Computed values

We ran DFT-r2SCAN on BiPaMoO<sub>6</sub> (P-31c, trigonal) and found that its hole mass (in the ab plane) is 14 m_e and its hole mass (along c) is 17 m_e.